DFT results

Au6CuZn (P4/mmm); PET-OMat-S (machine-learned potential); enthalpy of mixing ΔH_mix from the Pm-3m end members Au3Cu and Au3Zn: -2.652 meV atom⁻¹